At the PBEsol level, interstitial Ta (Ta(i)) diffusion in corundum (Al2O3) (path: the lowest for long-range travel along one line, charge +2) (remark: a rival form or path lies close; the supercell may bias an open shell's anisotropy; not checked against measurements) shows a dE_m/dε for in-plane biaxial strain, (001) plane (ε > 0 in tension) of -49 meV/%, a smallest signed change in migration barrier per unit tensile strain over all orientations, uniaxial stress along [100] of -50 meV/% and an upper limit over orientations of the slope of hopping barrier versus tensile strain, uniaxial loading along [100] of 18 meV/%.